Calculated properties

According to HSE, alpha-disodium molybdate has a calculated smallest direct gap of 6.01 eV and a bandgap calculated with spin–orbit coupling (SOC) of 5.98 eV. In experiments on it, the optical gap is 4.57 eV (absorption edge from [F(R)hv]^2 plot, UV-Vis diffuse reflectance).
At the HSE level, orthorhombic Ac₃AlO₆ (No. 36) shows an E_form of -3.40 eV/atom.
At the a constant relaxation time in r²SCAN with spin-orbit coupling level, cubic Ca₃SbN (No. 221) (temperature: 300, doping: 20) shows a S (n-type, 10²⁰ cm⁻³, 300 K, constant τ) of -74 uV/K and a p-type Seebeck coefficient S (CRTA, p = 10²⁰ cm⁻³, T = 300 K) of 58 uV/K.
At the r²SCAN+U level, NaTi2Cl6 (C2/m) (remark: the magnetic order is undecided) shows a magnetic moment per atom of 0.33 μB/atom.
At the r²SCAN+U level, rhombohedral Ba₂ScWO₆ (No. 166) shows a maximum local magnetic moment of 0.43 μ_B, a magnetisation μ_0M of 0.00 T and an energy of the lowest non-ferromagnetic order relative to the ferromagnetic state of -4 meV per magnetic atom.
According to HSE, trigonal BeCHF₂ (No. 164) has a calculated energy gap of 3.92 eV.
At the r²SCAN+U level, interstitial H in CaCeAlO4 (I4mm) shows a ΔV on adding one H atom of 0.0 Å3 and a M_tot(host cell + one H atom) − M_tot(host cell) of -1 μ_B.
At the r²SCANh level, YBi22CuAl8O48 (Pm) shows an atomic volume of 14.8 Å3/atom.
According to r²SCAN, the (101) surface of MnAs2 (Pnnm) has an E_vac − E_F of 4.96 eV.
At the the study of doping limits (r²SCAN+rVV10, against HSE06's band edges) level, orthorhombic SrNb₂Se₄ (No. 57) shows an E_F − E_V at the p-type doping limit of -1.33 eV and an E_CBM − E_pin for n-type doping of 1.06 eV.
According to r²SCAN+rVV10, with faces that a learned potential relaxed and DFT didn't, tetragonal zinc metaarsenite (ZnAs₂O₄) (No. 135) has a formation energy of a 5 nm nanoparticle from MLIP-relaxed slabs (no DFT relaxation) of -1.365 eV/atom.
According to r²SCAN, BaSc31S32 (P4/mmm) has a calculated energy gap of 0.00 eV.
According to r²SCAN, triclinic LiSr₄Pt₆AlF₃₆ (No. 1) has an E_form of -2.49 eV/atom.
According to r²SCAN+rVV10, 3R-niobium(IV) selenide (remark: the magnetic order is undecided) has a magnetic moment per atom of 0.30 μB/atom.
At the GGA-PBEsol level, rhombohedral Ca₃MoO₆ (No. 148) shows an E_form of -2.79 eV/atom.
At the LDA level, Ti3Si2 (P63mc) shows an E_form of -0.82 eV/atom.
According to r²SCAN, tetragonal Nd₂MgCu₂ (No. 127) has a ρ of 6.28 g/cm3, a formation energy ΔE_cp relative to the most competing phases of -12 meV atom⁻¹ and an electronic density of states at the Fermi level N(E_F) of 0.89 per eV per atom.
At the r²SCAN level, monoclinic Ge₅As₄ (No. 11) shows an E_form of -0.04 eV/atom.
According to r²SCAN+rVV10, the (010) surface plane of orthorhombic BiScO₄ (No. 65) has an E_vac − E_VBM (semilocal DFT) of 7.77 eV and a semi-local DFT electron affinity (EA) of 7.00 eV.
According to r²SCAN, the (001) surface plane of tetragonal NiRh₃Pt₂ (No. 123) has a surface energy of 2.39 J/m^2.
At the HSE level, orthorhombic Tl₂TiO₅ (No. 62) shows a calculated energy gap of 1.37 eV.
According to r²SCAN, PdGa5Al3O14 (R3) has an electronic contribution to the dielectric constant from r2SCAN of 4.92.
According to r²SCAN, Tl2Ti2O5 (C2/m) has a ρ of 6.66 g/cm3, a formation energy ΔE_cp relative to the most competing phases of 38 meV atom⁻¹ and an E_coh of 5.53 eV/atom.
At the r²SCAN+rVV10 level, the (0001) surface plane of 2H beta-gallium monoselenide shows an ionisation energy of 5.73 eV. As measured, GaSe (phase not stated) has an ionisation energy of 5.4 eV.
At the r²SCANh level, AgRhO3 (P-1) (remark: the magnetic order is undecided) shows a maximum local magnetic moment of 0.66 μ_B and a magnetisation μ_0M of 0.00 T.
According to r²SCAN, FeCo7Cu2Te2 (P3m1) (remark: the magnetic order is undecided) has a magnetic moment per atom of 0.00 μB/atom.
According to r²SCAN, monoclinic Nb₉Ni₁₁Sn₁₁ (No. 5) has an atomic volume of 18.5 Å3/atom.
At the r²SCANh level, Lu2Se3 (R-3c) shows an E_form of -2.12 eV/atom.
At the r²SCAN+rVV10 level, monoclinic strontium dinitrate (Sr(NO₃)₂) (No. 11) (without spin polarization) shows an E_form of -1.17 eV/atom. Measurements on Sr(NO3)2 (Pa-3) find a formation enthalpy of -978.2 kJ/mol (298 K).
According to r²SCAN, monoclinic calcium iridate (CaIrO₃) (No. 14) has a weighted surface energy of the Wulff shape of 1.14 J/m^2, a Wulff area ratio A_{hkl}/A_total for the dominant form of 39 %, an equilibrium morphology flatness of 1.37, an elongation of the Wulff polyhedron of 1.01 and a nanoparticle formation energy (size 5 nm) of -1.661 eV/atom.
According to r²SCAN+rVV10, monoclinic Cs₄Te₃Se (No. 10) has an E_form of -1.12 eV/atom.
According to r²SCAN, cubic manganese monoarsenide (MnAs) (No. 225) has a calculated energy gap of 0.00 eV. In the lab, MnAs (P63/mmc) shows a band gap of 0 eV (metallic, no gap).